DFT results

amorphous SiO2 surface with an OH density of 4.1 nm⁻², reaction [C6H5O3P]H* + MoO2Cl2 → [C6H5O3P]MoO2Cl* + HCl at a full inhibitor layer of phenylphosphonic acid (bound by PhPO3H2 + OH* → PC6H6O3* + H2O; 3.4 per nm²), less one molecule per cell,, supercell area 1.45 nm², p_gas = 10 Pa by transition-state theory on ωB97M-V//r²SCAN+rVV10 (remark: not checked against measurements; one patch of a glass that a learned potential made; the slab has a lower form; with estimated vibrations) -> Arrhenius activation energy of the reaction from the adsorbed state at 400 °C 1.13 eV, log10 of the first-order rate constant for reaction of the adsorbed species, in s⁻¹, at 400 °C 4.8, log10 of the reactive sticking probability at 400 °C -2.4
amorphous HfO2 surface with an OH density of 6.7 nm⁻², tetrakis(dimethylamido)hafnium adsorbed on a full inhibitor layer of (3-aminopropyl)triethoxysilane (bound by APTES + H* → SiC7H18NO2* + C2H6O; 1.7 per nm²), supercell area 1.19 nm², p_gas = 10 Pa by transition-state theory on r²SCAN+rVV10 (remark: not checked against measurements; one patch of a glass that a learned potential made; with estimated vibrations) -> lg θ_eq for molecular adsorption at 250 °C, with no reactions considered -7.2
pristine TiN(100), reaction C2H5O* → C2H4O + H* at a full inhibitor layer of ethanol (bound by EtOH → C2H5O* + ½ H2; 6.7 per nm²), 1.78 nm² surface unit cell by r²SCAN+rVV10 (remark: this method missed its lab check on layers' densities and losses; a structure isn't fully relaxed; an approximate top, which may be no true saddle; the reference surface relaxed to a lower form; the saddle may be that of another motion) -> ΔE‡ 2.98 eV
bare Ru(0001), reaction Hf(NMe2)4 → C8H23HfN4* + H* (by C-H scission; Hf(NMe2)4 = tetrakis(dimethylamido)hafnium) at a full inhibitor layer of butylsilane (bound by SiH3(nBu) → SiC4H10* + H2; 6.3 per nm²), less one molecule per cell,, 1.57 nm² cell, gas at 10 Pa by transition-state theory on r²SCAN+rVV10 (remark: not checked against measurements; a surface atom is drawn up, over an unknown barrier; from a constrained structure, not a true saddle; the final products' energy is unknown; the reference layer relaxed to a lower form; with estimated vibrations) -> log10 of the net turnover frequency in s⁻¹ at 150 °C, neglecting competing reactions -64.9, log10 of the net turnover frequency in s⁻¹ at 250 °C, neglecting competing reactions -53.8, log10 of the net turnover frequency in s⁻¹ at 350 °C, neglecting competing reactions -46.2
pristine W(110), reaction Mo(NtBu)2(NMe2)2 → Mo(NtBu)(NMe2)2* + NtBu* (Mo(NtBu)2(NMe2)2 = bis(tert-butylimido)bis(dimethylamido)molybdenum) at a full inhibitor layer of butanethiol (bound by BuSH → C4H9S* + ½ H2; 6.1 per nm²), supercell area 1.48 nm², p_gas = 10 Pa by transition-state theory on rev-vdW-DF2//r²SCAN+rVV10 (remark: not checked against measurements; a surface atom is drawn up, over an unknown barrier; from a constrained structure, not a true saddle; the final products' energy is unknown; the top may be a constrained point on the way into the layer; with estimated vibrations) -> log10 of the net turnover frequency in s⁻¹ at 150 °C, neglecting competing reactions -111.7, log10 of the net turnover frequency in s⁻¹ at 250 °C, neglecting competing reactions -91.6, log10 of the net turnover frequency in s⁻¹ at 350 °C, neglecting competing reactions -78.0